Simulation summary

* CdPb3Se4 [I-42m]: PBEsol calculated smallest direct gap 0.776 eV
* tetragonal ordered Mo₃Sn₀.₅Ge₀.₅ [P4/mmm]: r2SCAN bulk modulus 230 GPa
* K2ScAlF4Cl4 [I4/mmm]: PET-MAD-S 1.6 (machine-learned potential) shear modulus (Hill average) 25.15 GPa, Young's modulus (Hill average) 64.87 GPa, elastic constant C11 94.96 GPa, elastic constant C12 62.41 GPa, elastic constant C13 19.31 GPa, elastic constant C33 82.51 GPa
* monoclinic Ni₃Pd₃FeMn [C2/m]: r2SCAN bulk modulus 184 GPa
* 1T-vanadium(IV) telluride, spins alternating (0001) planes: MS-PBEl magnetic moment 0.0 μB per atom
* Mg2RhCuO6 [R3], +3% uniaxial strain along [11-20], other dimensions held: PBEsol energy relative to the unstrained cell 6.935 meV/atom, uniaxial stress, positive in tension 7.645 GPa
* YScCu2Te4 [P2/m]: SCAN0 onset of strong absorption (10 per μm) 2.587 eV, reflectance at 589 nm 29.98 %, refractive index at 589 nm 3.420, extinction coefficient at 589 nm 0.011, refractive index at 193 nm 2.018, extinction coefficient at 193 nm 1.716
* monoclinic SbGa₃Se₄Te₂ [Cm], -0.8% uniaxial strain along [100]: r2SCAN longest distance from Ga to its first shell of neighbours 2.670 Å, mean transverse strain 0.221 %
* cubic GaCoFeV [F4̄3m]: MS1 volume 12 Å³ per atom
* monoclinic IrCuAg₂Co₂ [C2/m]: PET-OMat-S (machine-learned potential) lowest optical phonon at the zone centre (negative if imaginary) 22.25 cm⁻¹
* monoclinic Al₂SSe₂ [Cc], on the lattice of Ga2SSe2: TPSSh calculated band gap 3.6 eV
* Nb2Os3Sn2 [R3m], -3% uniaxial strain along [0001]: SCAN+rVV10 volume 17 Å³ per atom
* NbAu6Ag [C2/m]: r2SCAN lattice constant a 9.057 Å, lattice constant b 4.162 Å, lattice constant c 8.354 Å, density 16.44 g/cm³, mean distance to the nearest neighbour 2.864 Å, β of the conventional cell 117.5 °
* cubic FeSrBaSbO₆ [F4̄3m]: r2SCAN formation energy -2.4 eV per atom
* Rb2NaLaF6 [I4/m]: PBEsol (remark: doubtful) hole mass (harmonic mean over directions) 7.438 m_e
* orthorhombic AgTi₂Zr₂ [Cmmm]: PBEsol bulk modulus 109 GPa